α-cristobalite SiO2(101) with 4.9 NH2 per nm², (cyclopentadienyl)tris(dimethylamido)hafnium adsorbed, 1.63 nm² cell / r2SCAN+rVV10 (remark: the slab has a lower form; the surface is metastable, as it has a lower form) / change in the cell's dipole moment on adsorption (positive if its positive end points outward): -0.04 e Å / zero-point correction to the adsorption energy: 0.04 eV / harmonic entropy of adsorption (250 °C, 1 bar): -209 J/(mol K)
bare W(110) slab, reaction Mo(CO)6 → Mo(CO)5* + CO* at a full inhibitor layer of aniline (bound by aniline → C6H6N* + ½ H2; 2.7 per nm²), 1.48 nm² supercell / optB88-vdW//r2SCAN+rVV10 (remark: not checked against measurements) / reaction energy (from the separated reactants to the adsorbed products): -1.83 eV